When Si-site W at the 90° C-core Shockley partial in silicon carbide (SiC) (F-43m) (Burgers vector 1/6⟨112⟩, line along ⟨110⟩, glide plane (111), core structure: glide set, with the double-period reconstruction, one defect per 12.3 Å of line) is calculated with HSE06 on r²SCAN geometries (remark: not checked against measurements), the most stable charge state (at the core, Fermi level at mid-gap) is 0.00 e, the most stable charge state (in the bulk, Fermi level at mid-gap) is 1 e, the transition level above the bulk valence band (+2/0, at the core) is 0.76 eV, the transition level above the bulk valence band (0/-1, at the core) is 2.20 eV, the transition level above the bulk valence band (+2/+1, in the bulk) is 1.10 eV and the transition level above the bulk valence band (+1/0, in the bulk) is 1.76 eV. We ran r²SCAN with HSE06 band edges on interstitial Mg in GaAl3P4 (P-43m) (an ordered alloy) (remark: a lower state may be missing) and found that its transition level above valence band (+2/0) is 1.82 eV and its transition level below conduction band (+2/0) is 0.49 eV.